Simulation summary

CaCdO2 (R-3m) | DFT-r2SCAN | electron density-of-states effective mass 0.315 mₑ | minimum directional electron effective mass 0.316 mₑ | maximum directional electron effective mass 0.324 mₑ | splitting between the lowest and next conduction bands at the conduction band minimum 4.41 eV | m*$_{DOS}$,h 2.601 mₑ | smallest principal effective mass of holes 0.924 mₑ
intermetallic Li$_4$PtAg (P-3m1, No. 164) | DFT-r2SCAN | E$_f$ -0.35 eV/atom